## HfTi2O6 (P-31m)
DD-r2SCANH with spin-orbit coupling results
offset of the lowest direct gap above the band gap computed with DD-r²SCANH: 0.26 eV

## AgUF6 (P42/mcm)
DFT-HSE06 results
magnetic moment per atom: 0.00 μ_B/atom

## CaCu5-type YNi5
DFT-r2SCAN results
largest site-resolved magnetic moment: 0.50 Bohr magnetons
μ_0M: 0.27 T
Fermi-level spin polarization magnitude: 52 %
ferromagnetic stabilization energy relative to the lowest competing magnetic order: 26 meV per magnetic atom

## MgWO4 (I41/amd)
DFT-r2SCAN results
crystal density: 5.94 g/cm3
energy relative to competing phases: 135 meV per atom
cohesive energy (E_coh): 6.03 eV per atom
measured: MgWO4 (P2/c): density = 6841 kg/m³